Computed values

DFT-PBEsol run on Al₄GaInAs₆ (space group C222), +1.2% equibiaxial strain in (001) finished: harmonic average of the effective mass of holes over crystal directions = 0.167 m0, strain-induced change in total energy = 2.007 meV per atom, mean in-plane stress σ∥ (positive = tensile) = 1.158 GPa
SevenNet-l3i5 (machine-learned potential) run on Ag₃Pd₃Fe₂ (space group P4mm) finished: mean atomic volume = 15.5 Å3/atom